First-principles data

ordered Cd0.5Mg0.5Te (P3m1) was studied in revPBE, where its hole effective mass (harmonic mean over directions) equals 0.333 m₀.
Within GGA-PBEsol, Ni3Si5Sb (P3m1) is found to have an enthalpy of formation of -0.34 eV atom⁻¹.